Simulation summary

Sc3Ti3N5 [Cm]
functional: DFT (r2SCAN)
magnetic moment per atom: 0.0 Bohr magnetons per atom

RbBa2TaNb2O10 [Cmcm]
functional: DFT (r2SCAN)
magnetic moment per atom: 0.0 Bohr magnetons per atom